Computed values

At the PBE level, Sc2GaAl3N6 in C2/m shows a formation enthalpy of -1.11 eV per atom.
At the PBEsol level, TaVO5 in I4mm (remark: doubtful: it includes the strain energy of another functional's geometry) shows a formation enthalpy of -2.43 eV per atom.
According to SCAN, Pb2SbVO6 in Amm2 (remark: doubtful: it includes the strain energy of another functional's geometry) has a formation enthalpy of -1.74 eV per atom.
At the PBE level, Y2Si3N4O3 in P-421m shows a formation enthalpy of -2.06 eV per atom.
At the LDA level, ZnInGe in F-43m shows a formation enthalpy of 0.20 eV per atom.
At the PBE+D3(BJ) level, BiTaS4 in P2/m shows a formation enthalpy of -0.73 eV per atom.
According to PET-OMat-S (machine-learned potential), Cd5In3 in P3m1 (remark: doubtful: it relaxed to a cell whose proportions differ from the given one's by over 8%) has a formation enthalpy of 0.01 eV per atom.
At the PET-MAD-S 1.6 (machine-learned potential) level, CsTlCl2 in P-3m1 shows a formation enthalpy of -1.70 eV per atom.